Computed values

Within SOGGA, NiPtAgCuTi₄ (Pmm2) is found to have a formation energy of -0.2 eV/atom.